First-principles data

Q: What does HSE give for a B–vacancy defect pair (BSi–VO) in zircon-type hafnium silicate (charge 0, spin 1/2, about Cs symmetry, nucleus: B with 3 O at 1.39 Å, part of the defect, 4.13 Å from the atom with the most spin) (remark: in a test radical the isotropic part was over 25% off the all-electron value)?
A: The A(¹¹B) principal value (smallest in magnitude) is 1.45 MHz, the middle ¹¹B hyperfine tensor eigenvalue (ordered by magnitude) is -1.86 MHz, the largest-magnitude principal value of the ¹¹B hyperfine tensor is -2.73 MHz and the part of the ¹¹B hyperfine constant a<sub>iso</sub> due to core-electron spin polarization is -0.61 MHz.

Task: estimate the HSE result for C on B's site next to C on B's site in BN in F-43m (charge -1, spin 1/2, about C1 symmetry, nucleus: B with 4 N at 1.55 to 1.61 Å, 2.65 Å from the atom with the most spin) (remark: this charge is never the stable one; in a test radical the isotropic part was over 25% off the all-electron value).
Answer: A(¹¹B) principal value (smallest in magnitude) 15.7 MHz, middle ¹¹B hyperfine tensor eigenvalue (ordered by magnitude) 16.2 MHz, largest-magnitude principal value of the ¹¹B hyperfine tensor 21.8 MHz and part of the ¹¹B hyperfine constant a<sub>iso</sub> due to core-electron spin polarization -1.63 MHz

Task: estimate the HSE result for B on C's site next to N on C's site in 3C-SiC in F-43m (3C polytype, charge +1, spin 1/2, about Cs symmetry, nucleus: B with 4 Si at 1.91 to 1.98 Å, part of the defect and with the most spin) (remark: in a test radical the isotropic part was over 25% off the all-electron value).
Answer: A(¹¹B) principal value (smallest in magnitude) -15.5 MHz, middle ¹¹B hyperfine tensor eigenvalue (ordered by magnitude) -16.2 MHz, largest-magnitude principal value of the ¹¹B hyperfine tensor 53.6 MHz and part of the ¹¹B hyperfine constant a<sub>iso</sub> due to core-electron spin polarization -30.0 MHz